Compound  Space group  System  Theory  Remark  Result
Si (silicon)  -  indium–boron defect pair (In_Si–B_Si), net magnetization 1 μB (q = -1), 0 μB (q = -2)  r²SCAN  the pair isn't bound at some charges; from an extrapolated curve; such barriers missed their lab check, and real ones can be far lower  classical barrier to hole trapping by the defect in charge state -2, from configuration-coordinate curves 1.95 eV
GaN (gallium nitride)  -  rhodium interstitial (Rhᵢ), net magnetization 1 μB (q = +2), 2 μB (q = +1)  HISS  from an extrapolated curve; such barriers missed their lab check, and real ones can be far lower  classical barrier to hole trapping by the defect in charge state +1, from configuration-coordinate curves 0.26 eV
m-hafnium oxide  -  rhodium interstitial (Rhᵢ), net magnetization 0 μB (q = +3), 1 μB (q = +2)  r²SCAN  a lower electronic state was found; the host also self-traps holes; such barriers missed their lab check, and real ones can be far lower  classical barrier to hole trapping by the defect in charge state +2, from configuration-coordinate curves 0.14 eV; Marcus barrier for valence-band hole capture by the +2 charge state 0.15 eV
β-Si3N4  P63/m  Zr on Si's site, net spin 1 μB at charge -1 and 0 μB at charge -2  HSE06  such barriers missed their lab check, and real ones can be far lower  classical barrier to electron trapping by the defect in charge state -1, from configuration-coordinate curves 0.07 eV; Eb (Marcus), electron capture, q = -1 0.09 eV